Computed values

At the HSE06 level, CmHAt2 in P63/mmc shows a calculated band gap of 3.4 eV.